Task: estimate the DD-r²SCANH with spin-orbit coupling result for Rb₃YCl₆ (P2₁/c).
Answer: DD-r²SCANH Eg(min. direct) − Eg(fundamental) 0.09 eV

Q: What does PBE give for Co₃Ni (Pm3̄m)?
A: The cell volume per atom is 10.9 Å³ per atom.

Task: estimate the r²SCAN result for Eu₆PbSnO₂ (Fm3̄m).
Answer: compression modulus 55 GPa

Q: What does G₀W₀@r²SCAN give for CaGe(PO₄)₂ (C2/c)?
A: The calculated minimum direct gap minus fundamental gap from G0W0, excluding exciton binding is 0.23 eV.